Calculated properties

crystal & symmetry & case & method & remark & result \\
\hline
amorphous In-Ga-Zn oxide (In:Ga:Zn = 4:1:1) & - & O atom (bonded to 1 In, 2 Ga and 1 Zn; 3.91 Å from the defect) at an O vacancy with one H 3.2 Å away (charge -1; as H on metal; the missing O was bonded to 2 In, 1 Ga and 1 Zn; the metals nearest to the vacant site are Ga at 1.5 Å, In at 1.9 Å, In at 2.1 Å, Ga at 3.7 Å and In at 3.8 Å) & DFT-r2SCAN & such values missed their lab check; a learned potential made the glass; it may ionize in a larger cell; metals trap two of the electrons, and in HSE06 such forms are almost never as stable as charge +1; includes a lasting rearrangement of the glass & ¹⁷O NMR quadrupolar coupling parameter C_Q 2.51 MHz; asymmetry parameter η of the electric field gradient tensor 0.45 \\
a free-standing (010) film of 6 cation layers cut from polar orthorhombic (Pca21) Hf0.5Zr0.5O2 & - & polar axis c, Hf and Zr in alternate planes, with 2 × (O replaced by NH) on each face per 27 Å² cell & HSE06 on r2SCAN+rVV10 geometries & not checked against measurements; the bare film is only metastable & energy per O-to-NH exchange on the clean film by reaction with NH₃ and loss of H₂O (products minus reactants) 0.823 eV \\
OsSi & Pm3̄m, No. 221 & suspended 1.52 nm diameter [100]-oriented nanowire, 42 atoms per unit cell, composition Os₂₁Si₂₁, T = 300 K, transport along the wire axis & RPBE on rescaled r2SCAN geometries & not checked against measurements & ballistic Landauer conductance at μ − EF = -0.2 eV 16.3 G₀; ballistic Landauer conductance at μ − EF = -0.1 eV 14.9 G₀; ballistic Landauer conductance at μ − EF = +0.1 eV 12.9 G₀; ballistic Landauer conductance at μ − EF = +0.2 eV 13.6 G₀ \\
AlH(CH₃)Cl on the Al/Ru-terminated (110) surface of RuAl & - & - & detailed balance with unit sticking on optB88-vdW//rev-vdW-DF2 & the same calculation in rev-vdW-DF2 missed its lab check on binding energies & log10 of the desorption rate constant in s⁻¹ at 200 °C -12.2; log10 of the desorption rate constant in s⁻¹ at 300 °C -7.1; log10 of the desorption rate constant in s⁻¹ at 400 °C -3.6 \\
Ta on Hf's site near the interface of amorphous HfO2 on amorphous SiO2 & - & 0.1 Å into the amorphous HfO2 from interface 2, at a site bonded to 7 O & DFT-HSE06 & one site in one model & integrated spin density in charge state -2 1 μB; nearest-neighbor distance of the Ta atom, to O, charge state -2 2.027 angstrom; IAO charge of the Ta atom, charge state -2 1.44 e; largest atomic Hirshfeld spin population, on Ta, charge state -2 0.75 μB \\
CCHCHCHCCHCHC(ads) → CHCHCHC(ads) + CCHCHC(ads) on O-covered Rh(111), initial O coverage 6.0 atoms nm⁻² & - & supercell area of 1.01 nm² & optB88-vdW//rev-vdW-DF2 & not checked against measurements; the layer rearranges into a higher form than its reference, and a lower one may exist & reaction energy with each species adsorbed separately 0.42 eV \\
2-atom Sn cluster on TiN(111) capped by 1 ML O occupying the N sites of the following layer & - & adsorbed without reacting with the surface & DFT-PBEsol & the same calculation in r2SCAN+rVV10 missed its lab check; the heaped form may be barely stable, or a saddle; an idealized termination & E_upright/heaped − E_flat 1.55 eV \\
NH₃-assisted hydrolysis of the B-O bond in B(OH)F-OSi(OH)₃ (a borosilicate glass cluster model) in aqueous solution & - & 3 additional explicit water molecules, 1 M etchant, associative mechanism & LC-ωPBE-D3(BJ)/SMD//B3LYP-D4 & this method missed its lab check & ΔGRC relative to isolated reactants (T = 25 °C) 18.4 kJ/mol; G_rel of the 1st TS (forming B–O bond, 25 °C, zero at separated reactants) 23.5 kJ/mol; free energy of intermediate 1 (adduct) at 25 °C with respect to the separated reactants -0.4 kJ/mol; relative Gibbs energy of the adduct INT2 (25 °C, separated reactants as zero) -35.2 kJ/mol; free energy of the third transition state (B-O bond breaking) with respect to the isolated reactants at 25 °C 23.9 kJ/mol; ΔG of the product complex vs. separated reactants (25 °C) -2.5 kJ/mol \\
P substituting for In near the pseudomorphic In₀.₅Ga₀.₅As/InP(001) interface & - & 3.8 Å from interface 1 on the InP side, site with 4 P neighbors & DFT-r2SCAN & one site in one model; one charge is only metastable; the same calculation in HSE06 missed its lab check & defect transition level (+2/+1) above EV of In₀.₅Ga₀.₅As 0.20 eV; defect transition level (+1/0) above EV of In₀.₅Ga₀.₅As 0.35 eV; defect transition level (0/-1) above EV of In₀.₅Ga₀.₅As 0.97 eV \\
zircon (ZrSiO₄) & - & lanthanum incorporated on the zirconium sublattice paired with nitrogen incorporated on the oxygen sublattice, charge +1, spin 1/2, about C1 symmetry, nucleus: Si with 3 O at 1.59 to 1.60 Å and 1 N at 1.81 Å, 1.81 Å from the atom with the most spin & PBEsol on HSE06 geometries & a lower, rearranged state exists & Voronoi spin population of the atom 0.007 electrons \\
hydroxylated monoclinic HfO2(-111), with 2.3 terminal OH and 2.3 bridging OH per nm² & - & C atom (bonded to 3 H and N; one of 8 alike) of intact adsorbed Sn(NMe2)4, coverage 0.76 per nm² & r2SCAN+rVV10 & at best metastable, as a reacted form is lower & C-H bond length (min) 1.09 angstrom; maximum C–H bond length 1.10 angstrom; C–N bond length 1.45 angstrom; perpendicular height above the outermost heavy atom of the adsorbate-free substrate 4.2 angstrom \\
gaseous GeF(OH) & - & name: fluoro(hydroxo)germanium & G0W0@ωB97X-D3(BJ)//ωB97X-D3(BJ) & - & binding energy of occupied level 1, counted from the highest, with levels of like energy grouped 11.2 eV; binding energy of occupied level 2, counted from the highest, with levels of like energy grouped 12.5 eV; binding energy of occupied level 3, counted from the highest, with levels of like energy grouped 13.3 eV; binding energy of occupied level 4, counted from the highest, with levels of like energy grouped 14.8 eV; binding energy of occupied level 5, counted from the highest, with levels of like energy grouped 16.6 eV; binding energy of occupied level 6, counted from the highest, with levels of like energy grouped 18.8 eV \\
oxidative attack by H₂SO₅ on the Si–H bond of SiH₃-H in water & - & one-step oxidation by 1 molar preassociated etchant with 3 added explicit waters & r2SCAN-D4/SMD//B3LYP-D4 & this method missed its lab check & ΔGRC relative to isolated reactants (T = 25 °C) 26.6 kJ/mol; free energy barrier from the separated reactants at 25 °C for forming Si–O and H–O bonds and breaking Si–H and O–O bonds with transfer of 2 H 88.0 kJ/mol; ΔG of the product complex vs. separated reactants (25 °C) -399.3 kJ/mol \\
vacancy of B beside O on N's site in free-standing monolayer h-BN & - & - & DFT-HSE06 & not checked against measurements & Eb (neutral pair from neutral constituents, positive if bound) 6.42 eV \\
bare Pd(111) & - & O atom (bonded to Ru) of intact adsorbed RuO4, coverage 0.95 per nm² & r2SCAN ΔSCF on r2SCAN+rVV10 geometries & not checked against measurements & O 1s BE shift, initial-state part (adsorbate-free surface WF added, reference: O bonded to Ru in gas-phase RuO₄) -1.46 eV \\
(111) surface of β-PbF₂ & - & reaction Pb(NMe2)* + F* + Ga(NMe2)3(g) → Pb(NMe2)2* + GaF(NMe2)2(g) at a top Pb atom (originally bonded to 7 F), 1.35 nm² supercell & ωB97M-V//r2SCAN+rVV10 & not checked against measurements; may include a rearrangement of the surface & reaction energy of ligand uptake 0.59 eV \\
zinc-blende GaAs & F-43m & Nb on Ga's site, net spin 1 μB at charge +1 and 2 μB at charge 0 & HISS & - & mass-weighted displacement ΔQ between charge states +1 and 0 1.41 amu^½ Å; maximum atomic displacement between charge states +1 and 0 0.05 angstrom \\
PtAl₂ & Fm3̄m, No. 225 & interstitial oxygen, p(H₂O) = p(H₂) = 1 bar, assuming no compound formation & PBEsol on rescaled r2SCAN geometries & not checked against measurements; the lowest interstitial has a host atom off its site, which may take a high barrier to reach; in the undisturbed crystal it would dissolve less, bind to vacancies more strongly and perhaps move faster & common logarithm of the equilibrium O-to-host atom ratio in solid solution at 100 °C -2.9 \\
amorphous multicomponent oxide with In, Ga and Zn cations in a mole ratio of 2:3:1 & - & O atom (neighbours In at 2.07 Å (which has 5 O), In at 2.13 Å (6 O), In at 2.15 Å (6 O), In at 2.54 Å (4 O); 3.6 Å from the defect) at an O vacancy holding one H (charge -1; as H on metal; the missing O was bonded to 1 In and 2 Ga; nearest metals Ga at 1.7 Å, In at 1.8 Å, Ga at 2.1 Å, Ga at 3.0 Å and Ga at 3.5 Å) & LAK on r2SCAN geometries & such values missed their lab check; a learned potential made the glass; the structure isn't a minimum in HSE06; metals trap two of the electrons, and in HSE06 such forms are almost never as stable as charge +1; includes a lasting rearrangement of the glass & ¹⁷O NMR quadrupolar coupling parameter C_Q 2.11 MHz; asymmetry parameter η of the electric field gradient tensor 0.30 \\
β-Ga₂O₃ & C2/m, No. 12 & iron incorporated on the gallium sublattice paired with interstitial lithium, charge +1, spin 5/2, on the Ga site with 6 O at a mean 2.00 Å, about C1 symmetry, nucleus: O with 2 Ga at 1.84 Å and 1 Fe at 1.95 Å, 1.95 Å from the atom with the most spin & DFT-HSE06 & - & Np↑ − Np↓ in the atom's PAW sphere 0.087 electrons \\
HfC & Fm3̄m, No. 225 & cleavage along the (111) plane, cleaved between atomic layers 1.34 Å apart, one surface Hf-terminated and the other C-terminated & RPBE on rescaled r2SCAN geometries & not checked against measurements; may be of another magnetic state; may depend on the slab's thickness & relaxed W_sep (1×1 cell, total for the two surfaces) 9.29 J m⁻² \\
amorphous In-Ga oxide (In:Ga = 1:5) & - & O atom (bonded to 4 Ga; 3.66 Å from the defect) at interstitial H (charge -1; as a hydroxyl; nearest metals Ga at 2.2 Å, Ga at 2.4 Å, In at 2.7 Å, In at 3.0 Å and Ga at 3.2 Å) & DFT-r2SCAN & not checked against measurements; a learned potential made the glass; metals trap two of the electrons, and in HSE06 such forms are almost never as stable as charge +1; includes a lasting rearrangement of the glass; without the cell's charged background, about 0.2 eV higher per unit of positive charge; with the core hole its sign may differ & initial-state oxygen 1s core-electron binding energy minus its mean value in the film without defects 0.06 eV; initial-state oxygen 1s core-electron binding energy minus that of the same atom without the defect -0.02 eV \\
GaSb & F4̄3m, No. 216 & (001)[100] shear loading, all other σij = 0 & RPBE & - & τ_true at shear strain γ = 1.4% 0.48 GPa; τ_true at shear strain γ = 3.5% 1.22 GPa; τ_true at shear strain γ = 7% 2.37 GPa; τ_true at shear strain γ = 10.5% 3.49 GPa; τ_true at shear strain γ = 14% 4.45 GPa; τ_true at shear strain γ = 17.5% 5.24 GPa \\
MgO & Fm3̄m, No. 225 & sodium incorporated on the magnesium sublattice paired with titanium incorporated on the magnesium sublattice, charge -1, spin 1, about C2v symmetry, nucleus: Na with 6 O at 2.21 to 2.23 Å, part of the defect, 2.96 Å from the atom with the most spin & DD-PBE0 on HSE06 geometries & - & ²³Na quadrupolar coupling constant CQ 0.39 MHz; Voronoi spin population of the atom 0.003 electrons \\
Ge-substituted AlSb (F-43m, 1.56% Ge occupancy on the Al site, 2.7×10²⁰ cm⁻³) & - & ordered neutral dopants, r2SCAN+rVV10 lattice parameters of the pristine host, spin-orbit coupling neglected & DFT-r2SCAN & not checked against measurements & calculated Eg (undoped host) 1.469 eV \\
clean InP(110) & - & etch step *InCl + HCl(g) → *InCl-Cl + H (on 1 P), where Cl is shared with In (HCl splitting its H-Cl bond; once the site has reacted with 1 HCl), 1.47 nm² supercell & HSE06-D3(BJ)//r2SCAN+rVV10 & not checked against measurements; a higher saddle may lie on the way; the product is barely a minimum; the saddle covers only a later part of the step; the saddle covers only part of the step & reverse barrier -0.02 eV \\
isolated Ni adatom on a freestanding 2H-phase WSe₂ monolayer biaxially stretched by 4% & - & - & r2SCAN+rVV10 & the same atoms are lower as another defect; not checked against measurements & zero-charge defect formation energy, bulk fcc nickel reservoir 2.05 eV \\
amorphous In-Zn mixed oxide with a molar In-to-Zn ratio of 1:2 & - & Zn atom (neighbours O at 1.93, 1.96, 1.97 and 2.05 Å; nearest metal Zn at 3.08 Å; 2.43 Å from the defect) at interstitial H (charge +1; as a hydroxyl; nearest metals Zn at 2.4 Å, Zn at 2.5 Å, Zn at 2.6 Å, Zn at 2.7 Å and In at 2.7 Å) & DFT-r2SCAN & not checked against measurements; a learned potential made the glass; without the cell's charged background, about 0.2 eV higher per unit of positive charge; with the core hole its sign may differ & initial-state zinc 1s core-electron binding energy minus its mean value in the film without defects 0.05 eV; initial-state zinc 1s core-electron binding energy minus that of the same atom without the defect 0.29 eV \\
CC(O)CHC(O)O(ads) → OC(O)CHCO(ads) + C(ads) on Pt(111) & - & - & optB88-vdW//rev-vdW-DF2 & not checked against measurements & reaction energy with each species adsorbed separately -0.46 eV \\
a shorted capacitor of tetragonal (P4mm) BaTiO3 (001) on SrO-ended SrRuO3(001) and under Ir(001) & - & 17 cation planes thick, ending in TiO2, cubic perovskite SrRuO3 and fcc Ir strained to fit the film, abrupt single-domain model, polarized away from the top interface, planes counted from the interface that the polarization points away from & r2SCAN+rVV10 & not checked against measurements & average cation charge from Bader analysis in cation layer 13 2.29 e; average cation charge from Bader analysis in cation layer 14 1.56 e; average cation charge from Bader analysis in cation layer 15 2.29 e; average cation charge from Bader analysis in cation layer 16 1.56 e; average cation charge from Bader analysis in cation layer 17 2.28 e \\
wurtzite CdS (P63mc) with In on 2.78% of the Cd sites (5.5×10²⁰ cm⁻³) & - & periodic array of neutral dopants, at the undoped r2SCAN+rVV10 lattice, no spin-orbit coupling & TASK on r2SCAN geometries & not checked against measurements & penetration of the Fermi level into the conduction band of the impurity-free host with as many electrons in a uniform positive background 0.829 eV \\
O at an interstitial site in low-density amorphous InGaZnO₄, ρ = 5.53 g cm⁻³ & - & at a site where it rests at charge 0 as a peroxide ion, with O bonded to Zn at 2.00 Å, Ga at 2.05 Å, In at 2.38 Å, and O bonded to Zn at 1.97 Å, Zn at 2.11 Å, Fermi level at the conduction band minimum, against ½O2 & DFT-HSE06 & a learned potential made the glass; not checked against measurements, and a related check on crystals missed; one site in one model; includes a lasting rearrangement of the glass & defect formation energy E^f[X^q] for q = -2 -1.27 eV \\